Sr2Re6S11 [R-3c], at 600 K; DFT (r2SCAN); cubic forces at classical thermal displacements percent of harmonic: 17; four phonon percent of heat carrying phonons scattering: 22; tunnelling percent of conductivity: 17